DFT results

| compound | space group | theory | shear modulus [GPa] | Young's modulus [GPa] | Poisson's ratio ν | ρ [g/cc] | bulk modulus −V(∂P/∂V) [GPa] | universal anisotropy index A^U |
|---|---|---|---|---|---|---|---|---|
| Mg4Mo3O12 | Pnma | r2SCAN+U | 52.5 | 134 | 0.28 | 4.12 | 98.0 | 0.23 |